| Formula | Space group | Case | Method | Remark | Result |
|---|---|---|---|---|---|
| NiAs-type niobium(II) sulfide | P6<sub>3</sub>/mmc | +2% [1-100] uniaxial strain, lateral dimensions fixed | HISS | - | lowest zone-center optical phonon frequency (negative if imaginary) 153.7 cm^-1 |
| hexagonal NbAl<sub>5</sub> | P6<sub>3</sub>22 | - | DFT (PBEsol) | - | V/N 16.0 Å³/atom |
| monoclinic InGaN<sub>2</sub> | Cm | - | DFT (PBEsol) | - | V/N 13.3 Å³/atom |
| HfZr3Zn4 | Im-3m | - | HSE06 hybrid DFT | - | lowest zone-center optical phonon frequency (negative if imaginary) 69.48 cm^-1 |
| monoclinic La<sub>4</sub>Al<sub>4</sub>SeS | C2/m | - | DFT (PBEsol) | - | lowest zone-center optical phonon frequency (negative if imaginary) 85.27 cm^-1 |
| hexagonal Ti<sub>2</sub>CuAg<sub>3</sub> | P-6m2 | biaxial ε<sub>∥</sub> = -1.5%, (11-20) plane | HSE03 | - | electronic DOS in a window of about ±0.2 eV centered on the Fermi energy 0.622 states/eV per atom; strain energy 5.186 meV/atom; mean in-plane stress σ<sub>∥</sub> (positive = tensile) -3.685 GPa |
| Mo2CuAl9 | P312 | - | AM05 | - | electronic DOS in a window of about ±0.4 eV centered on the Fermi energy 0.480 states/eV per atom |
| rhombohedral magnesium hafnate | R-3 | - | DFT (PBEsol) | - | G<sub>VRH</sub> 77.33 GPa; Hill-averaged Young's modulus 198.9 GPa; elastic stiffness c11 295.7 GPa; elastic stiffness c12 135.5 GPa; elastic stiffness c13 82.00 GPa |
| tetragonal NaCa<sub>2</sub>AsO | P4/mmm | - | MACE-MPA-0+D3(BJ) (machine-learned potential) | - | E<sub>f</sub> -1.81 eV per atom |
| tetragonal Cr<sub>4</sub>C<sub>5</sub> | I4/m | - | MACE-MPA-0 (machine-learned potential) | - | lowest zone-center optical phonon frequency (negative if imaginary) 53.72 cm^-1 |
| LaRh2PdB | P4/mmm | - | DFT (PBEsol) | - | V/N 15.4 Å³/atom |
| ZnSiS3 | R-3 | - | PET-OMat-S+D3(BJ) (machine-learned potential) | - | E<sub>f</sub> -0.66 eV per atom |
| tetragonal CuCd<sub>2</sub>AlS<sub>4</sub> | I-4 | keeping the CuHg<sub>2</sub>AlS<sub>4</sub> lattice | r2SCAN+D4 | - | theoretical bandgap 1.33 eV |
| Co3Pt3Ni2 | Fmmm | - | DFT-LDA | - | theoretical bandgap 0.00 eV |
| rhombohedral In<sub>4</sub>GaAs<sub>3</sub>Sb<sub>2</sub> | R3m | - | rev-vdW-DF2 | - | theoretical bandgap 0.00 eV |
| magnesiocoulsonite (MgV<sub>2</sub>O<sub>4</sub>) | - | +1.6% [001] uniaxial strain, lateral dimensions fixed | DFT (PBEsol) | not the ground state | lowest zone-center optical phonon frequency (negative if imaginary) -78.57 cm^-1 |
| trigonal BiSbSSe<sub>2</sub> | P3m1 | keeping the InSbSSe<sub>2</sub> lattice | rVV10 | - | lowest zone-center optical phonon frequency (negative if imaginary) 49.73 cm^-1 |
| BaPb3Ga4O10 | P1 | - | r2SCAN meta-GGA | - | Debye temperature (elastic) 279.4 K |
| Cu3Au-type VPt<sub>3</sub> | - | uniaxial [001] strain of +3% | PBEsol+DMFT | - | largest lasting magnetic moment of any d shell in the paramagnetic regime 1.381 Bohr magnetons; highest instantaneous on-site magnetic moment of the d electrons 2.226 Bohr magnetons; QP mass enhancement 2.128 |
| trigonal TiSnTaS<sub>6</sub> | P3m1 | - | PET-OMat-S (machine-learned potential) | doubtful: it includes the strain energy of another functional's geometry | E<sub>f</sub> -0.86 eV per atom |
| monoclinic SnSi<sub>3</sub> | Cm | - | HSE06 hybrid DFT | - | V/N 23.3 Å³/atom |
| monoclinic Ge<sub>6</sub>S<sub>2</sub>Te<sub>3</sub>Se | Cm | - | DFT (PBEsol) | - | E<sub>f</sub> -0.17 eV per atom |
| trigonal NbMo<sub>3</sub>Se<sub>2</sub>Te<sub>6</sub> | P3m1 | - | BEEF-vdW | - | total magnetic moment per atom 0.04 μB per atom |
| orthorhombic YPd | Cmcm | - | DFT (PBEsol) | - | V/N 21.6 Å³/atom |
| hexagonal titanium(II) sulfide | P-6m2 | +2.25% [1-100]/[0001] shear strain | DFT (PBEsol) | - | electronic DOS in a window of about ±0.2 eV centered on the Fermi energy 0.190 states/eV per atom; average v<sub>F</sub> 2.211 10⁵ m/s; strain energy 3.621 meV/atom; shear stress 3.599 GPa |
| Ca2Pt3Au | R-3m | - | PET-OMat-S (machine-learned potential) | - | elastic stiffness c44 38.62 GPa; isotropic Poisson ratio (VRH) 0.322; polycrystalline longitudinal sound velocity 3.792 km s⁻¹; polycrystalline transverse sound velocity 1.945 km s⁻¹; Debye temperature (elastic) 240.1 K |
| triclinic AlIn<sub>3</sub>P<sub>2</sub>AsSb | P1 | uniaxial [010] strain of +1% | TASK | - | theoretical direct gap E<sub>g</sub>,dir 1.504 eV |
| orthorhombic CdHg<sub>2</sub>ZnTeS<sub>3</sub> | Amm2 | +4.5% [010]/[001] shear strain | Stillinger-Weber (force field) | without LO-TO splitting | highest phonon wavenumber at q = 0 (without LO–TO splitting) 406 cm^-1 |
| monoclinic Al₂GaInN₄ | Cm, monoclinic | - | DFT (PBEsol) | - | lowest zone-center optical phonon frequency (negative if imaginary) 114.0 cm^-1; average high-frequency dielectric constant 5.733; static refractive index n(0) averaged over directions 2.394 |
| orthorhombic Nb<sub>2</sub>PtAl<sub>3</sub> | Cmmm | (001) plane strained biaxially by +2%, remaining dimensions unchanged | HSE06 hybrid DFT | without LO-TO splitting | highest phonon wavenumber at q = 0 (without LO–TO splitting) 330 cm^-1 |
| monoclinic AlCo<sub>3</sub>Pt<sub>2</sub> | P2/m | keeping the FeCo<sub>3</sub>Pt<sub>2</sub> lattice | TASK | - | electronic DOS in a window of about ±0.2 eV centered on the Fermi energy 0.995 states/eV per atom; degree of spin polarisation around E<sub>F</sub> -72.87 %; largest single-site spin moment (m<sub>max</sub>) 1.863 Bohr magnetons |
| monoclinic Cu<sub>2</sub>CoSiSe<sub>2</sub>Te<sub>2</sub> | C2 | - | PET-OMat-S (machine-learned potential) | not the ground state | E<sub>f</sub> -0.12 eV per atom |